Simulation summary

Ti3Si4C7 (R3m), +1.6% biaxial strain in the (0001) plane; DFT (r2SCAN) (remark: doubtful); CBM effective mass 0.83 mₑ
η-Cu2In (P63/mmc, #194); DFT (r2SCAN); cell length a 4.416 angstrom; lattice constant c 5.297 angstrom; calculated density 8.981 g/cm^3; mean nearest-neighbour distance 2.583 angstrom [observed: a = 4.29 Å (NiAs type, room-temperature phase)]
La2Ni4ZnTl3 (P-4m2, #115); DFT (PBEsol); E_form -0.17 eV/atom
C50H56F4N4O2 (P-1, #2); PBEsol+D3(BJ); CBM effective mass 1.78 mₑ
Fe9Mo3Co2 (Amm2), at 5 GPa; DFT (r2SCAN) (remark: doubtful); electronic DOS in a window of about ±0.4 eV centered on the Fermi energy 0.611 states/eV per atom; degree of spin polarisation around EF 5.95 %; maximum site-projected spin moment 3.037 μ_B
NiPd2Sn4 (Cm, #8), -1.5% biaxial strain in the (010) plane; DFT (LDA); electronic DOS in a window of about ±0.2 eV centered on the Fermi energy 0.400 states/eV per atom
Hg2SnGeSb3P (P1, #1); DFT (r2SCAN); volume per atom 30.6 Å³/atom
CdAlInS2Te2 (C2, #5); mBJ; CBM effective mass 0.27 mₑ
Ba2Ga2O5 (Imma); DFT (r2SCAN); strong optical absorption onset E_onset at 10 μm⁻¹ 4.073 eV; power reflection coefficient at 589 nm 14.58 %; RI at 589 nm 2.231; imaginary refractive index (589 nm) 0.086; RI at 193 nm 2.348; imaginary refractive index (193 nm) 0.587
Na2MgSnS4 (I-42m, #121); hybrid DFT (HSE06); calculated minimum direct band gap 3.539 eV; directionally averaged hole effective mass (harmonic mean) 0.791 mₑ
Co4Hf2Si3Ge (Amm2, #38); OFR2 (remark: doubtful: it includes the strain energy of another functional's geometry); E_form -0.66 eV/atom
CaMn2Bi2 (P-3m1); PBEsol+DMFT (remark: not the ground state); largest long-lived d-shell local moment in the paramagnetic state 3.856 μ_B; max. d-shell μ_inst 3.943 μ_B
Rh3IrAl4 (P4/mmm), +2% biaxial strain in the (110) plane; DFT (PBEsol); calculated VBM–CBM gap 0.00 eV
Pd5Ag2Te (I4mm, #107), -2.4% uniaxial strain along [001]; DFT (PBEsol); electronic DOS in a window of about ±0.2 eV centered on the Fermi energy 0.454 states/eV per atom; energy relative to the unstrained structure 2.547 meV per atom; uniaxial normal stress (compression negative) -2.256 GPa
indium tantalate (Cmcm, #63), -2.4% biaxial strain in the (001) plane; HSE06+BSE; 589 nm refractive index with excitonic contributions included 1.972
Sr3Pd3Ga2Sn (Cm, #8); DFT (PBEsol); E_form -0.65 eV/atom
C10H14N4O3 (P-1, #2), at 2 GPa; TASK; CBM effective mass 1.89 mₑ
Cu2MoBr6 (R-3); r2SCAN+rVV10; volume per atom 25.5 Å³/atom
SrO2 (Pnma), -1.6% biaxial strain in the (001) plane; HSE06+BSE; Eb (lowest direct exciton) 2.572 eV
NiPt3 (P4/nmm, #129); WC; electronic DOS in a window of about ±0.2 eV centered on the Fermi energy 1.674 states/eV per atom; degree of spin polarisation around EF -12.61 %; maximum site-projected spin moment 0.572 μ_B
Cd4MgHgSe4Te2 (Pmm2), at 3 GPa; hybrid DFT (HSE06); calculated minimum direct band gap 1.263 eV
Au2Cu3NiGa2 (Amm2, #38); DFT (r2SCAN); mean nearest-neighbour distance 2.573 angstrom; cell length a 4.252 angstrom; b-axis length 5.439 angstrom; lattice constant c 9.501 angstrom; avg. NN distance at the Ga site (12 neighbors) 2.684 angstrom
Ta2Nb3Ag (Cmmm, #65); DFT (r2SCAN); calculated density 11.60 g/cm^3; mean nearest-neighbour distance 2.808 angstrom; cell length a 4.677 angstrom; b-axis length 13.56 angstrom; lattice constant c 3.377 angstrom; avg. NN distance at the Ag site (14 neighbors) 3.051 angstrom
AuCuIn2 (P-6m2, #187); RPA@r2SCAN; E_form 0.02 eV/atom